At the rev-vdW-DF2 level, the CH2C(C)C(CHC)CHCHCC adsorbate on Ru(10-11) shows a shortest bond from adsorbate C to surface Ru of 1.99 Å and a longest C-C bond length within the adsorbate of 1.48 Å.